* C₂H₄N₂S₂ [P2₁/c, no. 14], external pressure of 3 GPa: HSE06+D3(BJ) calculated lowest direct band-gap energy E_dir 3.246 eV
* Al1 Sb1 Se1 Zn1 [R3m, no. 160], lattice parameters set to CdAlSbSe values: HSE06 calculated lowest direct band-gap energy E_dir 0.793 eV